HSE06@PBE run on trigonal ordered WSe1.5Te0.5 in P3m1, trigonal, ordered, space group P3m1, 15% unlike pairs finished: calculated band gap = 1.08 eV
CHGNet 0.3.0+D3(BJ) (machine-learned potential) run on monoclinic ScAl3O6 in Cm, monoclinic, under biaxial strain of -0.5% in the (100) plane finished: energy relative to the unstrained cell = 0.491 meV/atom, mean in-plane stress, positive in tension = -1.567 GPa
DFT (PBE) run on orthorhombic HfNb2TiO8 in Cmm2, orthorhombic, uniaxial [001] strain of -3% (remark: doubtful) finished: density of states within about 0.4 eV of the Fermi level = 0.494 states/eV per atom
MACE-MPA-0 (machine-learned potential) run on orthorhombic RhIr3O8 in Cmmm, orthorhombic (remark: without LO-TO splitting) finished: highest zone-center phonon = 649 cm⁻¹
SevenNet-0 (machine-learned potential) run on YCuTi2O6 in Pmn21 finished: bulk modulus = 104 GPa
DFT (PBEsol) run on tetragonal AgPbAs in P4_2/mmc, tetragonal finished: lowest optical phonon at the zone centre (negative if imaginary) = -66.61 cm⁻¹
MACE-MPA-0 (machine-learned potential) run on tetragonal MgLaAlO4 in I4mm, tetragonal (remark: without LO-TO splitting) finished: highest zone-center phonon = 809 cm⁻¹
PET-OMAD-S (machine-learned potential) run on tetragonal PbCdH4 in P4/mmm, tetragonal finished: volume = 12.1 Å³ per atom